r2SCAN+rVV10 with HSE06 band edges gives tin (100)/brookite-type titanium dioxide (001) a barrier height ΦBn of 0.52 eV.
r2SCAN+rVV10 with HSE06 band edges gives the Nb3Pt (111)/hexagonal zinc sulfide (0001)A [4H polytype] interface (remark: this method failed a lab check: a barrier's change between two metals on one substrate) a barrier height ΦBn of 1.01 eV and a barrier height ΦBp of 2.43 eV.
r2SCAN+rVV10 with HSE06 band edges predicts that the zirconium nitride (100)/AlGaN2 (010) [wurtzite (10-10)] interface (remark: this method failed a lab check: a barrier's change between two metals on one substrate) has a barrier height ΦBn of 1.84 eV and a barrier height ΦBp of 2.55 eV.
r2SCAN+rVV10 with HSE06 band edges predicts that the Ru4Si3 (001)/praseodymium oxysulfide (01-11) interface (remark: this method failed a lab check: a barrier's change between two metals on one substrate; 4f levels left out) has a barrier height ΦBn of 1.43 eV and a barrier height ΦBp of 2.45 eV.